First-principles data

[PBEsol+DMFT] CoCu4, (0001) film, about 10 Å thick ({111} on the underlying cubic axes), with Ag for the outermost Cu: largest persistent d-electron local moment in the paramagnet = 0.992 μB, largest instantaneous d-shell moment m_inst = 1.641 μB, mass enhancement m*/m = 2.649
[PBEsol+DMFT] Ru2Co3Ni2 (space group No. 8): largest persistent d-electron local moment in the paramagnet = 0.680 μB, largest instantaneous d-shell moment m_inst = 1.595 μB
[PBEsol+DMFT] Hf2Zr2Ta3NbSn4 (space group C2): largest persistent d-electron local moment in the paramagnet = 0.087 μB, largest instantaneous d-shell moment m_inst = 1.699 μB, mass enhancement m*/m = 1.012
[PBEsol+DMFT] pyrite-type SiN2, Rh_Si center, 1 in every 16 substituted: largest persistent d-electron local moment in the paramagnet = 0.572 μB, largest instantaneous d-shell moment m_inst = 1.331 μB
[PBEsol+DMFT] Y2Co3AlGe4 (space group P-4m2): largest persistent d-electron local moment in the paramagnet = 0.401 μB, largest instantaneous d-shell moment m_inst = 1.455 μB
[PBEsol+DMFT] Rb2NaRuF6 (space group No. 225): largest persistent d-electron local moment in the paramagnet = 0.957 μB, largest instantaneous d-shell moment m_inst = 1.225 μB
[PBEsol+DMFT] magnesium pyrovanadate (Mg2V2O7) (space group No. 12), F_O center (4-fold site), 1 in every 21 substituted: largest persistent d-electron local moment in the paramagnet = 0.960 μB, largest instantaneous d-shell moment m_inst = 1.589 μB
[PBEsol+DMFT] MnHfAs2 (space group P-3m1): largest persistent d-electron local moment in the paramagnet = 3.704 μB, largest instantaneous d-shell moment m_inst = 3.837 μB
[PBEsol+DMFT] Cr3GeC (space group Cmcm), neutral C-on-Ge antisite, 30-atom cell: largest persistent d-electron local moment in the paramagnet = 1.260 μB, largest instantaneous d-shell moment m_inst = 2.309 μB
[PBEsol+DMFT] Fe3Al (space group Fm-3m), As substituting for Fe (next to 8 Fe), 1 in 24: largest persistent d-electron local moment in the paramagnet = 2.230 μB, largest instantaneous d-shell moment m_inst = 2.548 μB
[PBEsol+DMFT] Mo2CrPtN (space group No. 123): largest persistent d-electron local moment in the paramagnet = 1.147 μB, largest instantaneous d-shell moment m_inst = 2.353 μB
[PBEsol+DMFT] LuTi2Ir2 (space group Fmmm): largest persistent d-electron local moment in the paramagnet = 0.113 μB, largest instantaneous d-shell moment m_inst = 1.581 μB, mass enhancement m*/m = 1.085
[PBEsol+DMFT] Fe3Ir (space group No. 123), Ni_Ir center, 1 in every 8 substituted: largest persistent d-electron local moment in the paramagnet = 2.389 μB, largest instantaneous d-shell moment m_inst = 2.677 μB
[PBEsol+DMFT] CrZrTaC3 (space group No. 44), Cl_C center (site 3 of 3), 1 in every 15 substituted: largest persistent d-electron local moment in the paramagnet = 1.954 μB, largest instantaneous d-shell moment m_inst = 2.569 μB
[PBEsol+DMFT] VRuCoGa (space group No. 216): largest persistent d-electron local moment in the paramagnet = 0.582 μB, largest instantaneous d-shell moment m_inst = 1.792 μB
[PBEsol+DMFT] NiTl2PbO6 (space group C2): largest persistent d-electron local moment in the paramagnet = 1.694 μB, largest instantaneous d-shell moment m_inst = 1.803 μB
[PBEsol+DMFT] zinc gallate (ZnGa2O4) (space group No. 141), Cr_Zn center, 1 in every 4 substituted: largest persistent d-electron local moment in the paramagnet = 3.861 μB, largest instantaneous d-shell moment m_inst = 3.900 μB
[PBEsol+DMFT] Zr6MnIn2 (space group No. 189): largest persistent d-electron local moment in the paramagnet = 0.242 μB, largest instantaneous d-shell moment m_inst = 2.021 μB
[PBEsol+DMFT] ZnNi2Se4 (space group No. 141): largest persistent d-electron local moment in the paramagnet = 0.258 μB, largest instantaneous d-shell moment m_inst = 1.122 μB
[PBEsol+DMFT] Ti3Ni4Si4 (space group No. 12): largest persistent d-electron local moment in the paramagnet = 0.101 μB, largest instantaneous d-shell moment m_inst = 1.624 μB
[PBEsol+DMFT] MnPtGe (space group No. 187), Ag_Pt center, 1 in every 12 substituted: largest persistent d-electron local moment in the paramagnet = 3.755 μB, largest instantaneous d-shell moment m_inst = 3.873 μB
[PBEsol+DMFT] LiMnSb (space group No. 129), neutral H_i center, 24 atoms/cell: largest persistent d-electron local moment in the paramagnet = 4.736 μB, largest instantaneous d-shell moment m_inst = 4.764 μB
[PBEsol+DMFT] hexagonal zinc metatitanate, Ni_Zn center, 12.5% Ni substitution: largest persistent d-electron local moment in the paramagnet = 1.858 μB, largest instantaneous d-shell moment m_inst = 1.901 μB
[PBEsol+DMFT] CuSO4 (space group P-42c), (101) surface, 7.9 Å film: largest persistent d-electron local moment in the paramagnet = 0.911 μB, largest instantaneous d-shell moment m_inst = 0.963 μB
[PBEsol+DMFT] α-nickel molybdate (space group No. 12), Re_Mo center (site 2 of 2), 1 in every 4 substituted: largest persistent d-electron local moment in the paramagnet = 1.838 μB, largest instantaneous d-shell moment m_inst = 1.892 μB
[PBEsol+DMFT] L12 NbRu3: largest persistent d-electron local moment in the paramagnet = 0.165 μB, largest instantaneous d-shell moment m_inst = 1.704 μB
[PBEsol+DMFT] TiRhCo4 (space group No. 216), Mg_Ti center, 1 in every 4 substituted: largest persistent d-electron local moment in the paramagnet = 0.733 μB, largest instantaneous d-shell moment m_inst = 1.607 μB
[PBEsol+DMFT] Ni5Cu (space group P4/mmm), (110) surface, 3.5 Å film: largest persistent d-electron local moment in the paramagnet = 0.607 μB, largest instantaneous d-shell moment m_inst = 1.035 μB, mass enhancement m*/m = 4.367
[PBEsol+DMFT] CrPd5Te (space group No. 123) (remark: not the ground state): largest persistent d-electron local moment in the paramagnet = 4.431 μB, largest instantaneous d-shell moment m_inst = 4.504 μB
[PBEsol+DMFT] KFeAs(100) surface (space group No. 129), thickness t = 3.8 Å: largest persistent d-electron local moment in the paramagnet = 1.958 μB, largest instantaneous d-shell moment m_inst = 2.348 μB
[PBEsol+DMFT] HfMoGe (space group Pnma): largest persistent d-electron local moment in the paramagnet = 0.046 μB, largest instantaneous d-shell moment m_inst = 1.727 μB, mass enhancement m*/m = 1.064
[PBEsol+DMFT] MgScHfFe(110) surface (space group No. 99), thickness t = 6.5 Å: largest persistent d-electron local moment in the paramagnet = 0.253 μB, largest instantaneous d-shell moment m_inst = 1.759 μB, mass enhancement m*/m = 1.123